DFT results

the reaction Ni(CH2CHCH2)(Cp)* → Ni(cyclo[CCHCHCHCH])(CH2CHCH2)* + H* on Al/Ni-terminated NiAl(110) precovered with 2.1 CH2CHCH2 per nm², 0.94 nm² cell | harmonic transition-state theory on optB88-vdW//rev-vdW-DF2 (remark: the same calculation in rev-vdW-DF2 missed its lab check on clean surfaces' barriers; may be too fast, as any rise to the separated fragments isn't counted) | base-10 logarithm of the forward reaction rate constant in s⁻¹ at 200 °C: 0.8 | base-10 logarithm of the forward reaction rate constant in s⁻¹ at 300 °C: 2.9 | base-10 logarithm of the forward reaction rate constant in s⁻¹ at 400 °C: 4.4 | log10 of the probability of reaction per impinging gas molecule at 300 °C, provided the layer does not block it: -7.0
scission of surface-bound CC(O)CHC(C)O into surface-bound CC(O)CHCO and a carbon adatom on Rh(211) | harmonic transition-state theory on rev-vdW-DF2 (remark: this method missed its lab check on barriers; a much lower path may exist) | base-10 logarithm of the forward reaction rate constant in s⁻¹ at 200 °C: -1.2 | base-10 logarithm of the forward reaction rate constant in s⁻¹ at 300 °C: 1.5 | base-10 logarithm of the forward reaction rate constant in s⁻¹ at 400 °C: 3.5 | common logarithm of the rate constant of the back reaction in s⁻¹ per site, at 300 °C and unit coverages: 0.3